When ordered Zr₀.₅Ti₀.₅SnSe [P4mm, #99] is calculated with LAK, the density of states N(E) averaged over approximately EF ± 0.2 eV is 0.357 states/eV per atom.

We ran PET-OMat-S (machine-learned potential) on Nb₃Pt₅ [P4/mmm, #123] and found that its ΔHf is -0.58 eV atom⁻¹.